r²SCAN molecular dynamics run on pristine Mo(110) after an uptake of 14.3 N atoms nm⁻², recoil ejection of N from the surface, outermost surface N, 2-fold coordinated to Mo, one run after a 8.372 eV kick straight out along the normal, lateral cell area 0.84 nm², 0 K finished: atomic-sphere-projected spin magnetic moment of the nitrogen at 5.23 fs into the trajectory = 0.00 μ_B, atomic-sphere-projected spin magnetic moment of the nitrogen at 11.66 fs into the trajectory = 1.07 μ_B, atomic-sphere-projected spin magnetic moment of the nitrogen at 19.66 fs into the trajectory = 1.42 μ_B, atomic-sphere-projected spin magnetic moment of the nitrogen at 29.15 fs into the trajectory = 1.65 μ_B, atomic-sphere-projected spin magnetic moment of the nitrogen at 39.94 fs into the trajectory = 1.76 μ_B, atomic-sphere-projected spin magnetic moment of the nitrogen at 53.88 fs into the trajectory = 1.84 μ_B
r²SCAN molecular dynamics run on bare GaN(10-10), recoil ejection of N from the surface, kick along the outward normal to the N atom, which has 3 N-Ga bonds to the surface and is outermost, 0.99 nm² cell at 0 K, one trajectory after a recoil of 8.135 eV finished: atomic-sphere-projected spin magnetic moment of the nitrogen at 5.2 fs into the trajectory = 0.00 μ_B, atomic-sphere-projected spin magnetic moment of the nitrogen at 11.2 fs into the trajectory = 0.00 μ_B, atomic-sphere-projected spin magnetic moment of the nitrogen at 17.76 fs into the trajectory = 1.27 μ_B, atomic-sphere-projected spin magnetic moment of the nitrogen at 27.1 fs into the trajectory = 1.53 μ_B, atomic-sphere-projected spin magnetic moment of the nitrogen at 37.62 fs into the trajectory = 1.67 μ_B, atomic-sphere-projected spin magnetic moment of the nitrogen at 51.27 fs into the trajectory = 1.77 μ_B